DFT results

r2SCAN+rVV10 gives Mn2Rh3Ge in Immm a V/N of 13.7 Å³ per atom. r2SCAN predicts that YRh3Tl2 in P-3m1 has a V/N of 18.1 Å³ per atom.